Simulation summary

- ThGeSe in I4/mmm: r2SCAN G-modulus 56 GPa, Young's modulus 140 GPa
- Cr2LiB6 in P6/mmm: r2SCAN (remark: metallic, and in good metals electrons carry most of the heat) Debye sound velocity 7.51 km/s, maximum sound velocity over all directions 12.04 km/s, lowest elastic wave velocity along any direction 6.34 km/s, polycrystalline acoustic impedance 43.3 MRayl, minimum lattice thermal conductivity at 300 K (Cahill model) 1.89 W/(m K)
- InVRu2 in P4/mmm, (102) facet: r2SCAN work function φ 4.72 eV
- AgCd2AlO4 in I-42m, (101) surface: r2SCAN surface formation energy 0.98 J/m²
- Li3BS3 in Pnma: r²SCAN+rVV10 compression modulus 29 GPa
- In2AuNi in P-3m1, (11-20) facet, nonmagnetic calculation: r2SCAN surface formation energy 0.97 J/m²
- ReLiO3 in R3c: r²SCAN+rVV10 computed bandgap 0.00 eV
- AlLiK2P2 in Ibam: r²SCAN+rVV10 volume 22.6 Å³ per atom
- Zr4N in Cmce: PBEsol G-modulus 58 GPa, Young's modulus 150 GPa
- ordered Mg0.75Hg0.25S in P-43m, H interstitial defect: the study of a defect (r²SCAN, against HSE06's band edges) E_f(defect) at EF = (EV + EC)/2 for the most favorable chemical potentials 1.04 eV
- YSb3Te6 in R-3m: the study of doping limits (r²SCAN+rVV10, against HSE06's band edges) p-type Fermi level limit above Ev 0.06 eV, upper limit of the Fermi level under n-type doping, measured down from the CBM 0.31 eV
- SnPbS2 in Pmc21, neutral missing S atom, S-rich regime: HSE06+D3 formation energy 2.50 eV
- GaCr2C MAX phase, nonmagnetic calculation: r2SCAN density 7.08 g/cm^3, cohesive energy Ec 4.36 eV/atom, DOS at the Fermi level 0.698 per eV per atom [measured: GaCr2C (P63/mmc): density 6.81 g/cm³ (theoretical density from lattice parameters)]
- Bi3SbS6 in P21/m, (10-2) facet: r²SCAN+D4 ionisation energy 5.45 eV
- Mo5GeB2 in I4/mcm: LDA density 9.59 g/cm^3, energy relative to competing phases 36 meV per atom, DOS at the Fermi level 0.63 per eV per atom
- AgSrSF in P4/nmm: HSE06 computed bandgap 2.37 eV
- Y2Se in Cmcm: r²SCAN+rVV10 compression modulus 63 GPa
- ordered AgGa0.875Al0.125O2 in P1, (111) facet: r2SCAN (remark: may be polar) surface formation energy 0.94 J/m²
- FeNb2B2 in P4/mbm, (310) facet: r2SCAN work function φ 4.26 eV
- 1T'-TaTe2 in C2/m: r²SCAN+rVV10 G-modulus 26 GPa, Young's modulus 65 GPa
- 1T-PtS2 in P-3m1: r²SCAN+D4 E_f -0.45 eV/atom [measured: formation enthalpy -108.8 kJ/mol, or -0.3759 eV/atom]
- Pd9Ta2Zr in I4/mmm, C interstitial defect: r2SCAN Eb of one added C atom -0.99 eV, partial atomic volume of a single added C atom 8.3 Å^3, change in total cell magnetisation on addition of one carbon atom 0.00 μB
- MoGa15Se40 in P1: r²SCAN+rVV10 G-modulus 13 GPa, Young's modulus 32 GPa
- ZnCa2Si2O7 in P-421m, (101) facet: HSE06, as a correction to r²SCAN+rVV10 ionisation energy (IE) of the most stable crystal face calculated with HSE06 7.48 eV, HSE06 electron affinity 1.51 eV